Q: What does RPBE give for Ca3Ag2Al7 in R-3m?
A: The ΔE$_{ads}$(NH$_{2}$) at the RPBE level is -0.88 eV.